Computed values

C (Fd-3m), Sr on C's site, charge +1, 3 unpaired electrons by DFT-PBEsol (remark: from a small supercell, whose images affect the defect strongly) → d(Sr–C) to the closest C atom 2.04 angstrom, bond-stretching force constant k between Sr and its nearest C neighbor 21.3 eV/Å², 2nd to 4th shortest Sr–C interatomic distance 2.04 angstrom, radial force constant kr between Sr and each of the 2nd to 4th closest neighbouring C atoms 19.3 eV/Å²